First-principles data

We ran r2SCAN meta-GGA on PtTi9O20 (space group I-4) and found that its formation energy from the elements is -3.02 eV/atom.

When CaMg5N4 (space group P63/mmc) is calculated with r2SCAN meta-GGA, the mass per unit volume is 2.63 g/cm3, the energy above the convex hull of competing phases is 140 meV per atom and the cohesive energy per atom is 3.79 eV/atom.

When the (100) surface of SiBCP (space group Pmm2) is calculated with r2SCAN+rVV10 (remark: may be polar), the E_surf is 2.70 J/m^2.

When RbHf9N10 (space group P63/mmc) is calculated with r2SCAN meta-GGA, the net spin moment is 0.00 Bohr magnetons per atom.